Computed values

LAK on r2SCAN geometries run on a-InGaZnO4, O atom (bonded to 1 In and 3 Ga; to 1 In and 2 Ga without the defect; 3.73 Å from the defect) at interstitial H (charge +1; as a hydroxyl; nearest metals Zn at 2.5 Å, In at 2.6 Å, Ga at 3.0 Å, In at 3.0 Å and In at 3.2 Å) (remark: such values missed their lab check; a learned potential made the glass; includes a lasting rearrangement of the glass) finished: ¹⁷O quadrupolar coupling constant C_Q = 2.68 MHz